Within ωB97M-V/SMD//B3LYP-D4, Si-Si bond cleavage in Si(OH)₃-SiH₂OH (a cluster model of silicon) by OH⁻ in aqueous solution (3 additional explicit H₂O, etchant at 1 mol L⁻¹, associative reaction path) (remark: this method missed its lab check) is found to have a relative Gibbs energy of the post-reaction complex (25 °C, separated reactants as zero) of -157.3 kJ/mol.

Within r2SCAN-D4/SMD//B3LYP-D4, the aqueous cleavage of the Ti-N bond of Ti(OH)3-NHTi(OH)3 (a cluster model of the oxidised surface of a nitride of Ti) by HO2⁻ (keeping its O-O bond) (3 further explicit waters, etchant at 1 mol/L, a path on which the metal first binds the new group) (remark: this method missed its lab check; includes the metal's uptake of water; the metal may hold too few waters; forms with a further bridge, which can be much lower, were left out) is found to have a relative Gibbs energy of the post-reaction complex (25 °C, separated reactants as zero) of -146.6 kJ/mol.

Within DLPNO-CCSD(T)/CBS//B3LYP-D4 plus ωB97M-V/SMD solvation, HF₂⁻-induced Si–C bond scission in SiF₃–CH₃ (low-k OSG cluster model) in aqueous solution (3 additional explicit H₂O, etchant at 1 mol L⁻¹, associative reaction path) (remark: this method missed its lab check) is found to have a relative Gibbs energy of the post-reaction complex (25 °C, separated reactants as zero) of -97.5 kJ/mol.

Within LC-ωPBE-D3(BJ)/SMD//B3LYP-D4, HF attack on an Al(OH)₂(H₂O)-SbH₂ cluster representing AlSb with Al–Sb bond rupture in aqueous medium (3 additional explicit water molecules, 1 M etchant, pathway in which the metal first binds the incoming group) (remark: this method missed its lab check; includes the metal's uptake of water; the metal may hold too few waters) is found to have a relative Gibbs energy of the post-reaction complex (25 °C, separated reactants as zero) of -112.0 kJ/mol.

Within DLPNO-CCSD(T)/CBS//B3LYP-D4 plus ωB97M-V/SMD solvation, the aqueous cleavage of the Al-O bond of Al(OH)2(H2O)-OSi(OH)3 (a cluster model of a silicate of Al) by HF with H3O⁺ (3 further explicit waters, etchant at 1 mol/L, its parts already together, a path on which the metal first binds the new group) (remark: this method missed its lab check; includes the metal's uptake of water; the metal may hold too few waters; forms with a further bridge, which can be much lower, were left out) is found to have a relative Gibbs energy of the post-reaction complex (25 °C, separated reactants as zero) of -42.2 kJ/mol.

Within ωB97M-V/C-PCM//B3LYP-D4, the aqueous reaction of HF₂⁻ and NH₄⁺ with Si(NH₂)₃-NHSiH₃ (a model cluster for Si3N4) that breaks the Si–N bond (associative mechanism, 3 additional explicit waters, preformed etchant complex at 1 mol/L) (remark: this method missed its lab check) is found to have a relative Gibbs energy of the post-reaction complex (25 °C, separated reactants as zero) of -51.0 kJ/mol.

the wet-etch step in which aqueous H₂O₂ breaks the Si-O bond of the SiO₂ cluster model Si(OH)₃-OSi(OH)₃ while keeping its own O-O bond (3 additional explicit H₂O, etchant at 1 mol L⁻¹, associative reaction path) was studied in ωB97M-V/SMD//B3LYP-D4 (remark: this method missed its lab check), where its relative Gibbs energy of the post-reaction complex (25 °C, separated reactants as zero) equals 45.0 kJ/mol.

the aqueous cleavage of the Si-Si bond of SiH2-SiH2 in the ring SiH2(SiH2)3 (a cluster model of amorphous silicon) by HF (3 further explicit waters, etchant at 1 mol/L, associative path) was studied in DLPNO-CCSD(T)/CBS//B3LYP-D4 plus ωB97M-V/SMD solvation (remark: this method missed its lab check), where its relative Gibbs energy of the post-reaction complex (25 °C, separated reactants as zero) equals -91.4 kJ/mol.